Calculated properties

Compound & Space group & System & experiment & Functional & Result \\
\hline
RbNiBiF$_6$ (rubidium nickel bismuth fluoride) & Imma & - & - & PBE+U & formation energy -2.69 eV per atom \\
ordered Mg$_{0.5}$Zn$_{0.5}$O & P$\bar{4}$m2 & (100)-plane biaxial strain: +2.4% & - & RPBE & strain energy 8.319 meV/atom; ⟨σ$_∥$⟩ (tension positive) 4.921 GPa \\
MgTe & P63mc & at 4.5 GPa & MgTe (phase not stated) at ambient pressure: band gap = 3.5 eV (approximate value) & HSE06@PBE & theoretical energy band gap 3.59 eV \\
Nb-Co-Cu compound NbCo$_2$Cu & P3m1 & - & - & MACE-MPA-0 (machine-learned potential) & volume 13.3 Å3/atom \\
SnSi3 & P-4m2 & - & - & PET-OMat-S (machine-learned potential) & lowest zone-center optical phonon frequency (negative if imaginary) 97.47 1/cm \\
TaNbAsBi & Imm2 & at 7.5 GPa & - & LDA (VWN) & theoretical energy band gap 0.00 eV \\
TaNbMo2 & Pmmm & - & - & DFT-PBE & volume 16.9 Å3/atom \\
TaReS$_4$ (tantalum rhenium sulfide) & P$\bar{6}$m2 & lattice parameters set to TaReSe$_4$ values & - & optB88-vdW & density of states within about 0.2 eV of the Fermi energy 0.679 states/eV per atom \\
ordered Hg$_{0.5}$Zn$_{0.5}$Te & P3m1 & lattice parameters set to CdZnTe$_2$ values & - & PBE0 & theoretical energy band gap 1.30 eV \\
BaCuNiF7 & C2 & - & - & PBE+U & formation energy -2.68 eV per atom \\
ordered InAs$_{0.5}$Sb$_{0.5}$ & P$\bar{4}$m2 & - & - & revPBE & B$_0$ 39 GPa \\
Ba2BiNbO6 & P4/mmm & - & - & CHGNet 0.3.0 (machine-learned potential) & volume 16.5 Å3/atom \\
InGa$_2$As$_2$Sb & Imm2 & - & - & PET-OMat-S (machine-learned potential) & Debye temperature derived from elastic moduli 252.2 K \\
ordered Ga$_{0.5}$Al$_{0.5}$P & Cm & (001)-plane biaxial strain: -0.8% & - & DFT-PBEsol & strain energy 1.356 meV/atom; ⟨σ$_∥$⟩ (tension positive) -1.267 GPa \\
Ba$_2$Bi$_2$O$_2$Se$_3$ & C2/m & +1.5% [010] uniaxial strain & - & DFT-PBEsol & theoretical energy band gap 1.13 eV \\
Ti$_3$Pd$_3$GeSi$_2$ & P$\bar{6}$2m & pressure: 12 GPa & - & DFT-PBEsol & volume 14.0 Å3/atom \\